ZnGa2STe2Se (P1) | PBEsol | vL (polycrystal) 3.675 km s⁻¹ | polycrystalline shear wave velocity 2.107 km s⁻¹ | ΘD (elastic) 235.4 K
CrPt2Ni2 (C2/m) | PBEsol (remark: not the ground state) | vL (polycrystal) 5.176 km s⁻¹ | polycrystalline shear wave velocity 2.774 km s⁻¹ | ΘD (elastic) 397.8 K
CaNiAu (Imma) | PBEsol | vL (polycrystal) 4.169 km s⁻¹ | polycrystalline shear wave velocity 2.176 km s⁻¹ | ΘD (elastic) 279.1 K
Ga5P3As2 (Imm2) | PBEsol | vL (polycrystal) 5.557 km s⁻¹ | polycrystalline shear wave velocity 3.247 km s⁻¹ | ΘD (elastic) 388.1 K